Calculated properties

Compound, Space group, Theory, Result
monoclinic Al3 Mg2 Pd2, No. 12, r2SCAN, mean Bader effective charge QB of Mg 1.58 e; mean Bader effective charge QB of Pd -3.21 e; mean Bader effective charge QB of Al 1.09 e
tetragonal As2 Ba1 Ni1 Ru1, No. 119, r2SCAN, mean Bader effective charge QB of Ba 1.29 e; mean Bader effective charge QB of Ni 0.08 e; mean Bader effective charge QB of Ru -0.14 e; mean Bader effective charge QB of As -0.62 e
orthorhombic O6 Ti2 V1, No. 58, r²SCAN+U, mean Bader effective charge QB of Ti 2.40 e; mean Bader effective charge QB of V 2.23 e; mean Bader effective charge QB of O -1.17 e
tetragonal Cr3 Mn1 Pt12, No. 123, r2SCAN, mean Bader effective charge QB of Cr 1.19 e; mean Bader effective charge QB of Mn 1.12 e; mean Bader effective charge QB of Pt -0.39 e
monoclinic K3 Sn1 Te3, No. 14, r²SCAN+rVV10, mean Bader effective charge QB of K 0.80 e; mean Bader effective charge QB of Sn 0.60 e; mean Bader effective charge QB of Te -1.00 e
tetragonal Ga2 Ni9 Sb1, No. 123, r2SCAN, mean Bader effective charge QB of Ni -0.14 e; mean Bader effective charge QB of Ga 0.45 e; mean Bader effective charge QB of Sb 0.37 e
tetragonal Cr1 Cs1 Na2 O4, No. 121, r²SCAN+U, mean Bader effective charge QB of Cs 0.84 e; mean Bader effective charge QB of Na 0.88 e; mean Bader effective charge QB of Cr 2.07 e; mean Bader effective charge QB of O -1.17 e
C15H11Cl2N3O2S, P-1, r²SCAN+rVV10, mean Bader effective charge QB of C 0.25 e; mean Bader effective charge QB of H 0.21 e; mean Bader effective charge QB of O -1.21 e; mean Bader effective charge QB of N -1.02 e; mean Bader effective charge QB of S -0.03 e; mean Bader effective charge QB of Cl -0.25 e
Ba2MgPt2, Ibam, r2SCAN, mean Bader effective charge QB of Ba 1.20 e; mean Bader effective charge QB of Mg 1.48 e; mean Bader effective charge QB of Pt -1.94 e
tetragonal Ba3 Cl2 O5 Yb2, No. 139, r2SCAN, mean Bader effective charge QB of Ba 1.56 e; mean Bader effective charge QB of Yb 2.07 e; mean Bader effective charge QB of O -1.43 e; mean Bader effective charge QB of Cl -0.82 e
rhombohedral C₁₅H₂₁Br₃, No. 146, r²SCAN+rVV10, mean Bader effective charge QB of C -0.01 e; mean Bader effective charge QB of H 0.03 e; mean Bader effective charge QB of Br -0.21 e
orthorhombic Ge1 La7 P5, No. 63, r²SCAN+rVV10, mean Bader effective charge QB of La 1.55 e; mean Bader effective charge QB of Ge -1.95 e; mean Bader effective charge QB of P -1.78 e
Y7AsP5, Cmcm, r2SCAN, mean Bader effective charge QB of Y 1.71 e; mean Bader effective charge QB of As -2.00 e; mean Bader effective charge QB of P -1.99 e
trigonal C1 Mg2 N1 Ti4, No. 164, r2SCAN, mean Bader effective charge QB of Mg 1.14 e; mean Bader effective charge QB of Ti 0.57 e; mean Bader effective charge QB of C -2.59 e; mean Bader effective charge QB of N -2.00 e
hexagonal Al3 Ge2 Ir1 Y3, No. 189, r2SCAN, mean Bader effective charge QB of Y 1.61 e; mean Bader effective charge QB of Ir -4.34 e; mean Bader effective charge QB of Al 1.36 e; mean Bader effective charge QB of Ge -2.28 e
monoclinic Pt1 Si1 Ti1, No. 11, r2SCAN, mean Bader effective charge QB of Ti 1.47 e; mean Bader effective charge QB of Pt -1.69 e; mean Bader effective charge QB of Si 0.22 e